In5Ga3Te2Se6 (space group P1, triclinic) | r²SCAN+D3(BJ) | lattice constant a: 4.006 Å | lattice constant b: 8.752 Å | lattice constant c: 13.82 Å
PtPd6Au (space group P4/mmm, tetragonal), neutral V_Pd center (next to 2 Au, 8 Pd and 2 Pt), 32-atom cell | PBEsol | density of states within about 0.4 eV of the Fermi level: 1.531 states/eV per atom
silver aluminate (AgAlO2) (space group Pna21, orthorhombic), (100)-oriented surface, 10.7 Å film | HSE06 | calculated smallest direct gap: 2.471 eV
CaIr2Si (space group I41/amd), neutral Si vacancy, 32-atom cell | r2SCAN | mean outward shift of the defect site's first shell of neighbours: -0.396 Å | largest shift of a host atom: 1.164 Å
Hg3SeTe2 (space group Imm2, orthorhombic), (010)-oriented surface, 13.6 Å film | HSE06 | electron affinity: 4.57 eV
Zr3ZnP (space group Cmcm, orthorhombic) | PBEsol | lattice constant a: 3.912 Å | lattice constant b: 10.25 Å | lattice constant c: 9.560 Å | density: 6.414 g/cm³ | mean distance to the nearest neighbour: 2.573 Å | mean distance from Zr to its 4 nearest neighbours: 2.660 Å
Ge3Si2C (space group I-4m2) | LDA | elastic Debye temperature: 511.9 K
La2Ti13Se12 (space group P1, triclinic), middle pair | HSE06 | density of states within about 0.4 eV of the Fermi level: 0.510 states/eV per atom
Mg4GaSn5 (space group P4/mmm), (110) surface, 4.7 Å film | r2SCAN | surface energy: 0.48 J/m²
ScGa (space group Cmcm), (100) surface, 15.8 Å film | HSE06 (remark: doubtful: it includes the strain energy of another functional's geometry) | surface energy: 1.65 J/m²
AcHO2 (space group P21/m) | TPSS (remark: doubtful) | hole mass (harmonic mean over directions): 3.741 m_e
SnTaNbO6 (space group Cm), (010) surface, 7.7 Å film | WC | ionization potential: 6.30 eV
ordered Mg0.5Zn0.5O (space group P4/nmm, tetragonal), (100)-oriented surface, 7.5 Å film | LDA | ionization potential: 4.82 eV
MnPd5S (space group P4/mmm), Co substituting for Mn, 1 in 4 | r²SCAN+rVV10 | density of states within about 0.4 eV of the Fermi level: 0.402 states/eV per atom | spin polarisation near the Fermi level: 4.74 % | net spin moment of the cell: 18.03 μB | largest spin moment on one atom: 4.393 μB
In2AlP3 (space group Cmc21, orthorhombic), (110)-oriented surface, 11.9 Å film | HSE12s (remark: doubtful: it includes the strain energy of another functional's geometry) | surface energy: 0.67 J/m²
RbScIn2Cl6 (space group R3), neutral Rb vacancy, 40-atom cell | HSE06 | calculated widest gap near the Fermi level: 1.715 eV | calculated gap between filled and empty levels: 0.957 eV | net spin moment of the cell: 1 μB | largest spin moment on one atom: 0.403 μB
LaIrCoO6 (space group P312), neutral O vacancy, 27-atom cell, from the pure elements | HSE06 (remark: doubtful: it includes the strain energy of another functional's geometry) | defect formation energy: 2.62 eV
TiCu3S4 (space group I-42m, tetragonal), neutral V_Cu center (site 1 of 2), 32-atom cell | LDA | density of states within about 0.4 eV of the Fermi level: 0.711 states/eV per atom
PtPd2Au (space group C2/m, monoclinic), (11-20)-oriented surface, 4.2 Å film | r2SCAN | work function: 5.00 eV
IrIn2 (space group I4/mcm, tetragonal), (101)-oriented surface, 6.4 Å film | r2SCAN | surface energy: 0.84 J/m²
Zn2ZrTi3O10 (space group Cm, monoclinic) | HSE06 | volume: 11.9 Å³ per atom
V7Ru (space group I4/mmm, tetragonal), (100)-oriented surface, 6.3 Å film | r2SCAN | density of states within about 0.2 eV of the Fermi level: 1.298 states/eV per atom
Hf5Ru4Co (space group P4/mmm, tetragonal) | HISS | calculated band gap: 0.00 eV
Sr4Pt2Au (space group R-3m, rhombohedral) | r²SCAN+rVV10 | density of states within about 0.2 eV of the Fermi level: 0.575 states/eV per atom
RbLiAg2Br4 (space group I222), neutral Ag vacancy, 32-atom cell, from the pure elements | PBEsol | defect formation energy: 0.58 eV
Ti5Pd (space group Cmmm, orthorhombic) | PBEsol+SOC | density of states within about 0.4 eV of the Fermi level: 1.484 states/eV per atom
BaPd2P4 (space group I4/mmm, tetragonal), (100)-oriented surface, 10.2 Å film | HSE06 | density of states within about 0.2 eV of the Fermi level: 0.120 states/eV per atom
A15 V3Ge (space group Pm-3n), Sn substituting for V, 1 in 24 | r2SCAN | lattice constant a: 4.768 Å | mean distance from the doped site to its 14 nearest neighbours: 2.860 Å | change in volume per atom: 2.025 %
InNbO3 (space group R-3), sheet, 2 layers | r²SCAN+rVV10 | electron affinity: 3.48 eV
Cd3InGaO6 (space group R3m, rhombohedral), N_O center (site 5 of 6), 16.7% N | LDA | net spin moment of the cell: 1 μB | largest spin moment on one atom: 0.880 μB
Hf2MoGa5 (space group I4/mmm, tetragonal), neutral N_i center, 32-atom cell | optPBE-vdW | density of states within about 0.4 eV of the Fermi level: 0.474 states/eV per atom
L21 HfNi2Al, Zr_Hf center, 1 in 8 | r²SCAN+SOC | density of states within about 0.4 eV of the Fermi level: 0.649 states/eV per atom